Formula; Space group; System; Functional; Remark; Isotropic ²⁷Al hyperfine coupling a [MHz]; Axial ²⁷Al hyperfine coupling b (A∥ = a + 2b) [MHz]
wurtzite AlN; P63mc; Ga on Al's site next to Ti on Al's site, charge 0, spin 1/2, about C1 symmetry, nucleus: Al with 4 N at 1.88 to 1.90 Å, 3.0 Å from the atom with the most spin; PBEsol on HSE06 geometries; the isotropic part lacks core polarization; 11.9; 0.49
theta-aluminum oxide; -; V_Al–N_O pair, charge -1, spin 1/2, on the Al site with 4 O at a mean 1.77 Å and the O site with 3 Al at a mean 1.79 Å, about C1 symmetry, nucleus: Al with 5 O at 1.82 to 1.97 Å and 1 N at 2.02 Å, part of the defect, 2.02 Å from the atom with the most spin; r²SCAN on HSE06 geometries; "this charge is never the stable one; the isotropic part lacks core polarization"; -14.2; 1.20